First-principles data

PBEsol ΔSCF on r2SCAN geometries run on wurtzite zinc(II) oxide, pair made of a Cu substitutional on Zn and a Si substitutional on Zn (Cu(Zn)–Si(Zn)), charge +1, atom: O with 1 Si at 1.63 Å and 2 Zn at 2.03 to 2.04 Å, 1.6 Å from the defect (remark: such values missed their lab check) finished: core-level O 1s binding-energy shift (relative to the perfect crystal) = 1.07 eV
r2SCAN ΔSCF run on a-InGaZnO4 model prepared by cooling at 270 K/ps, O atom (of a hydroxyl; neighbours In at 2.19 Å (which has 6 O), In at 2.19 Å (6 O), In at 2.42 Å (3 O); H at 0.983 Å; 0.98 Å from the defect) at interstitial H (charge -1; as a hydroxyl; nearest metals In at 2.6 Å, In at 2.7 Å, Ga at 2.8 Å, In at 2.8 Å and In at 3.0 Å) (remark: a learned potential made the glass; metals trap two of the electrons, and in HSE06 such forms are almost never as stable as charge +1; includes a lasting rearrangement of the glass; without the cell's charged background, about 0.2 eV higher per unit of positive charge) finished: core-level O 1s binding-energy shift (relative to its element's mean in the defect-free film) = 1.80 eV
r2SCAN ΔSCF run on α-aluminium oxide in #167, pair made of a Mg substitutional on Al and the H interstitial (Mg(Al)–H(i)), charge 0, atom: O with 1 H at 1.00 Å, 3 Al at 1.90 to 2.16 Å and 1 Mg at 2.22 Å, 1.0 Å from the defect (remark: such values missed their lab check) finished: core-level O 1s binding-energy shift (relative to the perfect crystal) = 2.01 eV, initial-state part of the O 1s shift (relative to the perfect crystal) = 1.80 eV, final-state (screening) part of the O 1s shift (relative to the perfect crystal) = 0.21 eV
r2SCAN ΔSCF on r2SCAN+rVV10 geometries run on (2×1)-reconstructed Si(100) surface with one Si–OH and one Si–H per dimer, all Si–OH on the same side of the row, O atom (in a molecule with no bond to the surface; bonded to H and C; accepting an H bond from O, donating an H bond to O) of intact adsorbed EtOH, 0.85 nm⁻² coverage (remark: not checked against measurements) finished: core-level O 1s binding-energy shift (relative to O bonded to H and C in gaseous EtOH) = -1.63 eV, initial-state part of the O 1s shift (relative to O bonded to H and C in gaseous EtOH) = 0.25 eV, final-state (screening) part of the O 1s shift (relative to O bonded to H and C in gaseous EtOH) = -1.88 eV